According to r2SCAN+D3(BJ), As substituting for Se (next to 1 Cd and 3 Mg) in MgCdZnSe3 [P3m1] (1 in 12) has a substitution energy of 2.9 eV.

At the LDA level, a bromine substitutional on tellurium (Br_Te) (3-fold site) in hexagonal Sb₂Te [P-3m1] (site fraction 1/12) (remark: doubtful: it includes the strain energy of another functional's geometry) shows a substitution energy of -0.4 eV.

According to SCAN+rVV10, a gold substitutional on copper (Au_Cu) in La₃Cu₂Zn₇ [C2/m] (site fraction 1/6) (remark: doubtful: it includes the strain energy of another functional's geometry) has a substitution energy of -0.9 eV.

At the r2SCAN+D3(BJ) level, a zirconium substitutional on niobium (Zr_Nb) (4-fold site) in NaNb₃O₈ [Pmmn] (site fraction 1/12) shows a substitution energy of 0.8 eV.

At the vdW-DF3-opt1 level, a phosphorus substitutional on bismuth (P_Bi) (3-fold site) in laitakarite (Bi₄Se₃) (site fraction 1/16) (remark: doubtful: it includes the strain energy of another functional's geometry) shows a substitution energy of 0.3 eV.

At the PBEsol level, a titanium substitutional on scandium (Ti_Sc) in Ra₂ScCuO₄ [P4/mmm] (site fraction 1/4) shows a substitution energy of 1.6 eV.

At the PBEsol level, an aluminum substitutional on silicon (Al_Si) (site 3 of 3) in Si₇CGe₆ [R3] (site fraction 1/14) shows a substitution energy of 0.7 eV.

At the optB88-vdW level, Bi substituting for As (next to 3 Ga and 1 In) in InGaAs2 [Pmm2] (1 in 12) (remark: doubtful: it includes the strain energy of another functional's geometry) shows a substitution energy of 0.8 eV.

At the PET-OMat-S (machine-learned potential) level, a vanadium substitutional on titanium in TiAl₂ [P6₃/mmc] (site fraction 1/12) shows a substitution energy of 0.9 eV.

At the rev-vdW-DF2 level, an iron substitutional on germanium (Fe_Ge) in GeSb₂Te₄ [R3m] (site fraction 1/4) shows a substitution energy of 1.2 eV.

At the r²SCAN level, a niobium substitutional on tantalum (Nb_Ta) in Zr₃TaSi₂ [Fmm2] (site fraction 1/6) shows a substitution energy of -0.1 eV.

At the PBEsol level, an iron substitutional on cobalt (Fe_Co) (4-fold site) in MgCo₆AsP₃ [P-6m2] (site fraction 1/18) shows a substitution energy of 0.2 eV.